DFT results

compound; symmetry; method; result
SiSeS; P21/c; r2SCAN+rVV10; "layer thickness between outermost nuclei 3.47 Å; layer spacing in the crystal 6.33 Å; shortest contact between layers 3.71 Å"
ZnHCl; P21/c; r2SCAN+rVV10; "layer thickness between outermost nuclei 4.19 Å; layer spacing in the crystal 6.12 Å; shortest contact between layers 3.38 Å"
SnSb2Se5; P1; r2SCAN+rVV10; "layer thickness between outermost nuclei 3.76 Å; layer spacing in the crystal 5.45 Å; shortest contact between layers 3.25 Å"
PtAuSe4; C2/m; r2SCAN+rVV10; "layer thickness between outermost nuclei 2.85 Å; layer strain when freed -2.5 %; layer spacing in the crystal 4.89 Å; shortest contact between layers 2.87 Å"
samarium oxybromide; P4/nmm; r2SCAN+rVV10; "layer thickness between outermost nuclei 5.64 Å; layer strain when freed -0.9 %; layer spacing in the crystal 7.91 Å; shortest contact between layers 3.69 Å"
TlSnAsF6; P3; r2SCAN+rVV10; "layer thickness between outermost nuclei 4.86 Å; layer strain when freed -5.0 %; layer spacing in the crystal 4.27 Å; shortest contact between layers 2.53 Å"
RbH2SeI; Pmma; r2SCAN+rVV10; "layer thickness between outermost nuclei 7.28 Å; layer spacing in the crystal 5.87 Å; shortest contact between layers 2.74 Å"
Sr2P; Cmce; r2SCAN+rVV10; "layer thickness between outermost nuclei 3.15 Å; layer spacing in the crystal 7.47 Å; shortest contact between layers 4.88 Å"
InCl3; C2/m; r2SCAN+rVV10; "layer thickness between outermost nuclei 2.89 Å; layer spacing in the crystal 5.92 Å; shortest contact between layers 3.66 Å"
C2H12ClNNa2O8P2; P21/m; r2SCAN+rVV10; "layer thickness between outermost nuclei 11.34 Å; layer spacing in the crystal 9.87 Å; shortest contact between layers 1.49 Å"
Ge3As2Se6; R-3m; r2SCAN+rVV10; "layer thickness between outermost nuclei 16.16 Å; layer strain when freed -0.2 %; layer spacing in the crystal 19.03 Å; shortest contact between layers 3.65 Å"
Nb2PtTe6; C2/m; r2SCAN+rVV10; "layer thickness between outermost nuclei 4.20 Å; layer spacing in the crystal 6.79 Å; shortest contact between layers 3.77 Å"